Computed values

cubic PbHfO3 in Pm-3m, started as Pmmm by r2SCAN meta-GGA → energy relative to the Pm-3m structure 0.00 meV/atom
bcc Sn in Im-3m by GFN1-xTB (tight binding) → energy relative to the Pm-3m structure -644.7 meV/atom